Simulation summary

| compound | case | method | remark | result |
|---|---|---|---|---|
| one Cu atom on free-standing graphene with a four-atom hole (one C and its three neighbours) whose 6 rim atoms each carry one H | at the transition state for passing through | r2SCAN+rVV10 | - | distortion energy of the sheet 0.89 eV |
| single Rh atom on freestanding pristine monolayer GaSe | at the saddle point for penetration through the sheet | r2SCAN+rVV10 | - | distortion energy of the sheet 2.55 eV |
| single strontium adatom on suspended monolayer WS$_{2}$ (1H polytype) without defects | at the saddle point for penetration through the sheet | r2SCAN+rVV10 | - | distortion energy of the sheet 11.64 eV |
| K adatom on a free-standing 1H-WS$_{2}$ monolayer with a V_S2 column vacancy (top and bottom S of the same column missing) | at the saddle point for penetration through the sheet | r2SCAN+rVV10 | - | distortion energy of the sheet 5.92 eV |
| single-atom Sr on a suspended graphene sheet with a 4N-substituted divacancy rim | at the saddle point for penetration through the sheet | r2SCAN+rVV10 | - | distortion energy of the sheet 2.75 eV |
| single Mn atom on Se-deficient freestanding monolayer 1H-WSe$_{2}$, two neighbouring Se atoms removed from the top surface | at the saddle point for penetration through the sheet | r2SCAN+rVV10 | - | distortion energy of the sheet 4.30 eV |
| single-atom Pd on a suspended graphene sheet with a 4O-substituted divacancy rim | at the saddle point for penetration through the sheet | r2SCAN+rVV10 | - | distortion energy of the sheet 3.54 eV |
| Ca adatom on a free-standing 1H-NbS$_{2}$ monolayer with a V_S2 column vacancy (top and bottom S of the same column missing) | at the saddle point for penetration through the sheet | rev-vdW-DF2 | - | distortion energy of the sheet 3.28 eV |
| Cu/1T-SnS$_{2}$ monolayer with one upper-face S monovacancy (one Cu atom, no substrate) | at the saddle point for penetration through the sheet | r2SCAN+rVV10 | - | distortion energy of the sheet 1.20 eV |
| one Ne atom on free-standing monolayer 1H-MoS2 with one S vacancy in the upper face | at the transition state for passing through | r2SCAN+rVV10 | - | strain energy of the sheet 2.88 eV; net magnetic moment 0.00 Bohr magnetons; size of the largest atomic moment that opposes the main one (in its PAW sphere) 0.63 μB; size of the largest atomic moment (in its PAW sphere) 0.63 μB |
| one V atom on free-standing monolayer 1H-MoS2 with two neighbouring empty S columns | at the transition state for passing through | r2SCAN+rVV10 | - | distortion energy of the sheet 1.55 eV |
| one Y atom on free-standing monolayer 1H-MoSe2 with one Se vacancy in the upper face | at the transition state for passing through | r2SCAN+rVV10 | - | distortion energy of the sheet 6.48 eV |
| one Ir adatom on free-standing monolayer h-BN with a tetravacancy (one N and its three neighbours removed) whose 6 rim atoms each hold one H | at the saddle point for penetration through the sheet | r2SCAN+rVV10 | - | distortion energy of the sheet 1.06 eV |
| one Ar atom on free-standing monolayer h-BN with a six-atom hole (one ring) whose 6 rim atoms each carry one H | at the transition state for permeation | r2SCAN+rVV10 | - | strain energy of the sheet 0.91 eV; net magnetic moment 0.00 Bohr magnetons |
| Cr adatom on a free-standing 1H-WS$_{2}$ monolayer with two neighbouring V_S2 column vacancies, top and bottom S missing in each | at the saddle point for penetration through the sheet | r2SCAN+rVV10 | a lower path may be missing | distortion energy of the sheet 2.75 eV |
| Bi/1T-ZrS$_{2}$ monolayer with one upper-face S monovacancy (one Bi atom, no substrate) | at the saddle point for penetration through the sheet | r2SCAN+rVV10 | - | distortion energy of the sheet 4.69 eV |
| one He atom on free-standing monolayer h-BN with a six-atom hole (one ring) whose 6 rim atoms each carry one H | at the transition state for passing through | r2SCAN+rVV10 | - | strain energy of the sheet 0.16 eV; net magnetic moment 0.00 Bohr magnetons |
| one Mo atom on an ideal, vacancy-free hexagonal bilayer SiO$_{2}$ film (free-standing) | at the saddle point for penetration through the sheet | r2SCAN+rVV10 | - | distortion energy of the sheet 0.29 eV |
| 1H-NbS$_{2}$ monolayer, free-standing, with one top-side S point vacancy and one Pt atom | at the saddle point for penetration through the sheet | rev-vdW-DF2 | - | distortion energy of the sheet 3.20 eV |
| single Ru atom on defective monolayer h-BN (divacancy, free-standing) | at the saddle point for penetration through the sheet | r2SCAN+rVV10 | the saddle is unconfirmed | distortion energy of the sheet 1.39 eV |
| one Na atom on free-standing pristine hexagonal bilayer SiO2 | at the transition state for passing through | r2SCAN+rVV10 | - | distortion energy of the sheet 0.07 eV |
| one Cu atom on free-standing pristine monolayer 1H-MoS2 | at the transition state for passing through | r2SCAN+rVV10 | - | distortion energy of the sheet 3.84 eV |
| one Ti atom on free-standing monolayer 1H-WS2 with two neighbouring S vacancies in the upper face | at the transition state for passing through | r2SCAN+rVV10 | - | distortion energy of the sheet 5.58 eV |
| Cs adatom on free-standing 1H-MoS$_{2}$ monolayer with a MoS_6 vacancy, one Mo removed with all six nearest S | at the saddle point for penetration through the sheet | r2SCAN+rVV10 | - | distortion energy of the sheet 0.16 eV |
| Ru/1T-HfS$_{2}$ monolayer with one upper-face S monovacancy (one Ru atom, no substrate) | at the saddle point for penetration through the sheet | r2SCAN+rVV10 | - | distortion energy of the sheet 1.60 eV |
| lone antimony atom on a free-standing one-layer GaSe membrane with one missing Se atom in the top face | at the saddle point for penetration through the sheet | r2SCAN+rVV10 | - | distortion energy of the sheet 4.81 eV |
| 1H-MoSe$_{2}$ monolayer, free-standing, with one top-side Se point vacancy and one Pd atom | at the saddle point for penetration through the sheet | r2SCAN+rVV10 | - | distortion energy of the sheet 4.70 eV |
| single Ir atom on freestanding monolayer 1H-MoSe$_{2}$ with one Mo and three adjacent Se atoms removed from the upper face | at the saddle point for penetration through the sheet | r2SCAN+rVV10 | the top is a crossing of two electronic states | distortion energy of the sheet 1.37 eV |
| single Ru atom on S-deficient freestanding monolayer 1H-WS$_{2}$, two neighbouring S atoms removed from the top surface | at the saddle point for penetration through the sheet | r2SCAN+rVV10 | - | distortion energy of the sheet 4.91 eV |
| Ru adatom on free-standing graphene with a F-passivated six-atom pore (one ring missing), one F on each of the 6 rim atoms | at the saddle point for penetration through the sheet | r2SCAN+rVV10 | the highest hop lies on one face, not in the crossing | distortion energy of the sheet 2.40 eV |
| one Ni atom on free-standing pristine monolayer 1H-WSe2 | at the transition state for passing through | r2SCAN+rVV10 | - | distortion energy of the sheet 2.38 eV |
| 1H-MoSe$_{2}$ monolayer, free-standing, with one top-side Se point vacancy and one Zn atom | at the saddle point for penetration through the sheet | r2SCAN+rVV10 | - | distortion energy of the sheet 4.66 eV |